Computed values

With DFT-LDA, we obtain for a sheet of bismuth telluride (Bi$_2$Te$_3$) an EA of 4.59 eV.
Calculations on a sheet of CdBr2 with RPBE yield an EA of 4.14 eV.
With vdW-DF-C09, we obtain for a sheet of ZrSSe (+1.6% biaxial strain in its plane) (remark: doubtful) an EA of 5.06 eV.
With GGA-PBEsol, we obtain for a sheet of BiAs$_3$Se$_3$Te$_3$ (at the lattice parameters of BiSb$_3$Se$_3$Te$_3$) an EA of 5.11 eV.
With HSE06 hybrid DFT, we obtain for a sheet of W2S3Se (on the lattice of Ti2S3Se) (remark: doubtful) an EA of 4.17 eV.
Calculations on an ultrathin sheet of GeBiSbTe4 with HSE06@PBE (remark: doubtful) yield an EA of 4.53 eV.
With GGA-PBEsol, we obtain for a sheet of copper tungsten sulfide (Cu$_2$WS$_4$) (in-plane strain: +1%, biaxial) an EA of 4.13 eV.
With HSE06@PBE, we obtain for a sheet of cadmium iodide (CdI$_2$) an EA of 3.65 eV.
With GGA-PBE, we obtain for an isolated sheet of Pd2TeSeS2 (+1% in-plane biaxial strain) (remark: doubtful) an EA of 4.20 eV.
With HSE06@PBE, we obtain for a sheet of Ge$_2$PBr (uniaxial strain of +2.4% parallel to the shortest primitive vector) an EA of 4.35 eV.
With rVV10, we obtain for a sheet of lead selenide (PbSe) (uniaxially strained in-plane by -0.5%, normal to a shortest lattice vector) an EA of 3.45 eV.
Calculations on a sheet of gallium nitride (GaN) with DFT-LDA yield an EA of 3.19 eV.
With GGA-PBEsol, we obtain for a sheet of SnHgSeTe (remark: doubtful) an EA of 4.58 eV.
Calculations on a sheet of TiSn$_2$Se$_6$ (uniaxial strain of +3% parallel to the shortest primitive vector) with HSE06 hybrid DFT yield an EA of 5.53 eV.
With rSCAN, we obtain for a sheet of CrFeBr$_6$ (in-plane strain: +1.6%, biaxial) (remark: not the ground state) an EA of 6.04 eV.
With DFT-LDA, we obtain for a sheet of TlGaSSe (remark: doubtful) an EA of 5.31 eV.